{"compound": "monoclinic HfO2", "system": "(La(Hf) + Ta(Hf)) complex, charge 0, atom: O with 1 Ta at 1.93 Å, 1 Hf at 2.11 Å and 1 La at 2.44 Å, 1.9 Å from the defect", "method": "r2SCAN ΔSCF", "remark": "such values missed their lab check", "ΔE_B(O 1s) relative to the same site in the perfect lattice [eV]": 0.08, "O 1s core-level shift with respect to the site-averaged pristine bulk value [eV]": -0.17, "initial-state component of the oxygen 1s XPS chemical shift, referenced to the same crystallographic site in the defect-free host [eV]": 0.31, "core-hole screening component of the oxygen 1s XPS chemical shift vs. the same crystallographic site in the defect-free crystal [eV]": -0.23}
{"compound": "2-atom Pd cluster on α-SiO2(101) (cristobalite) with a surface F density of 4.9 nm⁻²", "system": "lowest form found, unreacted with the surface", "method": "PBEsol", "remark": "the same calculation in r2SCAN+rVV10 missed its lab check; an atom lies within the surface", "average adatom–adatom binding energy per atom of the cluster, isolated-adatom reference (positive = attractive) [eV]": 0.33, "ΔE for detaching one adatom to infinite separation on the surface [eV]": 0.67}